hexagonal Ge3C (space group #186) by LDA => mean density of states in a window of roughly ±0.2 eV centred on EF 0.174 states/eV per atom
InN, (110)-cut slab, ~8 Å thick by PBE => mean density of states in a window of roughly ±0.2 eV centred on EF 0.234 states/eV per atom
RuNiGe2 (space group P4/mmm) by revPBE => mean density of states in a window of roughly ±0.2 eV centred on EF 0.497 states/eV per atom, avg. Fermi velocity vF 4.286 10⁵ m/s
cubic Fe (space group #225) by LDA (remark: doubtful) => mean density of states in a window of roughly ±0.2 eV centred on EF 1.603 states/eV per atom, avg. Fermi velocity vF 3.804 10⁵ m/s
(101) tetragonal BaFe2As2 surface (space group #139), 3.7 Å thick layer by PBEsol (remark: doubtful) => mean density of states in a window of roughly ±0.2 eV centred on EF 0.861 states/eV per atom
(001) monoclinic CoNiSi2 surface (space group #4), 8.9 Å thick layer by revPBE => mean density of states in a window of roughly ±0.2 eV centred on EF 0.503 states/eV per atom
WMoGe2Si2, (100)-cut slab, thickness ≈ 8 Å, indices referred to the ordered cell by LDA => mean density of states in a window of roughly ±0.2 eV centred on EF 0.667 states/eV per atom
(111) cubic FeIr3 surface (space group #221), 6.5 Å thick layer by revPBE (remark: doubtful) => mean density of states in a window of roughly ±0.2 eV centred on EF 1.526 states/eV per atom
RhNiAs (space group P4/nmm), (100) surface, 12.4 Å film by r2SCAN => mean density of states in a window of roughly ±0.2 eV centred on EF 0.417 states/eV per atom
(001) fcc La surface, 20.4 Å thick layer by PBE (remark: doubtful) => mean density of states in a window of roughly ±0.2 eV centred on EF 1.647 states/eV per atom
MoRuGe2 (space group P21), (100) surface, 14.7 Å film by r2SCAN => mean density of states in a window of roughly ±0.2 eV centred on EF 0.674 states/eV per atom
tetragonal V2CN (space group #123) by LDA => mean density of states in a window of roughly ±0.2 eV centred on EF 0.608 states/eV per atom, avg. Fermi velocity vF 4.897 10⁵ m/s
(0001) rhombohedral W3Re surface (space group #166), 5.4 Å thick layer by revPBE => mean density of states in a window of roughly ±0.2 eV centred on EF 0.843 states/eV per atom
tetragonal Mg2Ag (space group #139) by r2SCAN+D3(BJ) => mean density of states in a window of roughly ±0.2 eV centred on EF 0.248 states/eV per atom, avg. Fermi velocity vF 12.39 10⁵ m/s
rhombohedral Co2Ni2Cu (space group #166) by LDA => mean density of states in a window of roughly ±0.2 eV centred on EF 1.116 states/eV per atom, spin polarization P close to the Fermi level -68.06 %, largest on-site spin moment 1.476 μB
1T-TiSe2 (space group #164), free-standing 2D crystal, thickness 1 layer by LDA => mean density of states in a window of roughly ±0.2 eV centred on EF 0.321 states/eV per atom